* RuAl [Pm-3m], free-standing 1.12 nm thick (111) film, 13 atomic layers, both faces Al-terminated, 300 K, current along [10-1]: r²SCAN (remark: not checked against measurements) ratio to the bulk's conductivity (at the same constant relaxation time) 0.219